Simulation summary

1. monoclinic hafnia, S_{O}–Cu_{i} complex, charge 0, spin 1/2, on the O site with 3 Hf at a mean 2.08 Å, about C1 symmetry, nucleus: Hf with 7 O at 2.03 to 2.29 Å, 4.4 Å from the atom with the most spin: hybrid DFT (HSE06) (remark: hardly checked against measurements for such a metal; this charge is never the stable one; the orbital term is left out, and may be large; the isotropic part lacks core polarization) principal ¹⁷⁷Hf hyperfine value (smallest in size) 40.3 MHz, principal ¹⁷⁷Hf hyperfine value (middle in size) 40.9 MHz, principal ¹⁷⁷Hf hyperfine value (largest in size) 44.2 MHz